Simulation summary

Calculations on polar orthorhombic (Pca21) Hf0.5Zr0.5O2 with La on 12.5% of the cation sites and W on 6.25% of the cation sites (stress-free, one quasi-random Hf13Zr13La4W2O64 cell, uniform polarization reversal through the tetragonal structure) with r2SCAN+rVV10 (remark: this method missed its lab check; real films switch at far lower fields) yield an intrinsic coercive field for forward switching, from the steepest slope of the energy path of 6.7 MV/cm and an E_c,int from the path's maximum slope, backward direction of 6.4 MV/cm. With LDA, we obtain for Hf0.5Zr0.5O2:Lu (Pca2₁, 6.25% cation-site substitution, 1.56% of O sites vacant for charge balance) ((001) film at -2% biaxial strain, one quasi-random Hf15Zr15Lu2O63 cell, uniform polarization reversal with oxygen crossing the cation planes, through Pbcm) (remark: the same calculation in r2SCAN+rVV10 missed its lab check; real films switch at far lower fields) an intrinsic coercive field for forward switching, from the steepest slope of the energy path of 21.0 MV/cm and an E_c,int from the path's maximum slope, backward direction of 19.4 MV/cm. Calculations on polar orthorhombic (Pca21) HfO2 with Sr on 6.25% of the cation sites and W on 6.25% of the cation sites (stress-free, one quasi-random Hf28Sr2W2O64 cell, uniform polarization reversal with the polar and spacer layers swapping roles) with PBEsol (remark: the same calculation in r2SCAN+rVV10 missed its lab check; another path to the same state is lower; real films switch at far lower fields) yield an intrinsic coercive field for forward switching, from the steepest slope of the energy path of 8.7 MV/cm and an E_c,int from the path's maximum slope, backward direction of 11.2 MV/cm. Calculations on ZnO (wurtzite), Sn content 4.17% of cation sites, compensating cation vacancies 4.17% of cation sites (stress-free, one quasi-random Zn44Sn2O48 cell, uniform polarization reversal through the layered hexagonal structure) with LDA (remark: the same calculation in r2SCAN+rVV10 missed its lab check; real films switch at far lower fields) yield an intrinsic coercive field for forward switching, from the steepest slope of the energy path of 11.6 MV/cm and an E_c,int from the path's maximum slope, backward direction of 12.3 MV/cm. With LDA, we obtain for wurtzite AlN with Mg on 16.7% of the cation sites and Hf on 16.7% of the cation sites ((0001) film at -2% biaxial strain, one quasi-random Al32Mg8Hf8N48 cell, uniform polarization reversal through the layered hexagonal structure) (remark: the same calculation in r2SCAN+rVV10 missed its lab check; real films switch at far lower fields) an intrinsic coercive field for forward switching, from the steepest slope of the energy path of 31.3 MV/cm and an E_c,int from the path's maximum slope, backward direction of 30.6 MV/cm. With LDA, we obtain for (Ca, Si)-codoped w-Al0.67Sc0.33N with Ca on 8.33% and Si on 8.33% of cation sites (stress-free, one quasi-random Al24Sc16Si4Ca4N48 cell, uniform polarization reversal through the layered hexagonal structure) (remark: the same calculation in r2SCAN+rVV10 missed its lab check; real films switch at far lower fields) an intrinsic coercive field for forward switching, from the steepest slope of the energy path of 10.5 MV/cm and an E_c,int from the path's maximum slope, backward direction of 9.4 MV/cm. With r2SCAN+rVV10, we obtain for (Sr, Hf)-codoped w-GaN with Sr on 8.33% and Hf on 8.33% of cation sites (stress-free, one quasi-random Ga40Sr4Hf4N48 cell, uniform polarization reversal through the layered hexagonal structure) (remark: this method missed its lab check; real films switch at far lower fields) an intrinsic coercive field for forward switching, from the steepest slope of the energy path of 34.6 MV/cm and an E_c,int from the path's maximum slope, backward direction of 31.0 MV/cm. Calculations on wurtzite ZnO doped with 25% Cd on the cation sites ((0001) film at +2% biaxial strain, one quasi-random Zn36Cd12O48 cell, uniform polarization reversal through the layered hexagonal structure) with r2SCAN (remark: the same calculation in r2SCAN+rVV10 missed its lab check; real films switch at far lower fields) yield an intrinsic coercive field for forward switching, from the steepest slope of the energy path of 17.9 MV/cm and an E_c,int from the path's maximum slope, backward direction of 17.8 MV/cm. Calculations on polar orthorhombic (Pca21) ZrO2 with Sr on 6.25% of the cation sites and Mo on 6.25% of the cation sites (stress-free, one quasi-random Zr28Sr2Mo2O64 cell, uniform polarization reversal with the polar and spacer layers swapping roles) with LDA (remark: the same calculation in r2SCAN+rVV10 missed its lab check; real films switch at far lower fields) yield an intrinsic coercive field for forward switching, from the steepest slope of the energy path of 8.9 MV/cm and an E_c,int from the path's maximum slope, backward direction of 8.3 MV/cm. With LDA, we obtain for polar orthorhombic (Pca21) HfO2 with Sc on 6.25% of the cation sites and P on 6.25% of the cation sites (stress-free, one quasi-random Hf28Sc2P2O64 cell, uniform polarization reversal with oxygen crossing the cation planes, through Pbcm) (remark: the same calculation in r2SCAN+rVV10 missed its lab check; real films switch at far lower fields) an intrinsic coercive field for forward switching, from the steepest slope of the energy path of 29.6 MV/cm and an E_c,int from the path's maximum slope, backward direction of 38.9 MV/cm. With LDA, we obtain for (Ga, Gd)-codoped w-AlN with Ga on 8.33% and Gd on 8.33% of cation sites (stress-free, one quasi-random Al40Ga4Gd4N48 cell, uniform polarization reversal through the layered hexagonal structure) (remark: the same calculation in r2SCAN+rVV10 missed its lab check; real films switch at far lower fields) an intrinsic coercive field for forward switching, from the steepest slope of the energy path of 28.3 MV/cm and an E_c,int from the path's maximum slope, backward direction of 28.5 MV/cm. Calculations on polar orthorhombic Hf0.5Zr0.5O2 (space group 29) with a cation-site Ce fraction of 12.5% ((001) film at +2% biaxial strain, one quasi-random Hf14Zr14Ce4O64 cell, uniform polarization reversal with oxygen crossing the cation planes, through Pbcm) with PBEsol (remark: the same calculation in r2SCAN+rVV10 missed its lab check; real films switch at far lower fields) yield an intrinsic coercive field for forward switching, from the steepest slope of the energy path of 14.4 MV/cm and an E_c,int from the path's maximum slope, backward direction of 14.4 MV/cm. With LDA, we obtain for o-Hf0.5Zr0.5O2 (Pca2_1) anion-codoped with N (3.12% of the anion sites) and F (3.12% of the anion sites) (stress-free, one quasi-random Hf16Zr16O60N2F2 cell, uniform polarization reversal with the polar and spacer layers swapping roles) (remark: the same calculation in r2SCAN+rVV10 missed its lab check; real films switch at far lower fields) an intrinsic coercive field for forward switching, from the steepest slope of the energy path of 14.7 MV/cm and an E_c,int from the path's maximum slope, backward direction of 7.2 MV/cm. With LDA, we obtain for HfO2:Y (Pca2₁, 6.25% cation-site substitution, 1.56% of O sites vacant for charge balance) ((111) film at -3% biaxial strain, one quasi-random Hf30Y2O63 cell, uniform polarization reversal through the tetragonal structure) (remark: the same calculation in r2SCAN+rVV10 missed its lab check; real films switch at far lower fields) an intrinsic coercive field for forward switching, from the steepest slope of the energy path of 7.7 MV/cm and an E_c,int from the path's maximum slope, backward direction of 7.6 MV/cm. Calculations on Pca2₁ Hf0.5Zr0.5O2 ((101) film at -1% biaxial strain, one quasi-random Hf16Zr16O64 cell, uniform polarization reversal with oxygen crossing the cation planes, through Pbcm) with r2SCAN (remark: the same calculation in r2SCAN+rVV10 missed its lab check; real films switch at far lower fields) yield an intrinsic coercive field for forward switching, from the steepest slope of the energy path of 16.0 MV/cm and an E_c,int from the path's maximum slope, backward direction of 16.0 MV/cm. With r2SCAN+rVV10, we obtain for polar orthorhombic (Pca21) HfO2 with Gd on 6.25% of the cation sites and compensating vacancies on 1.56% of the O sites ((111) film at -2% biaxial strain, one quasi-random Hf30Gd2O63 cell, uniform polarization reversal with oxygen crossing the cation planes, through Pbcm) (remark: this method missed its lab check; real films switch at far lower fields) an intrinsic coercive field for forward switching, from the steepest slope of the energy path of 16.7 MV/cm and an E_c,int from the path's maximum slope, backward direction of 16.3 MV/cm.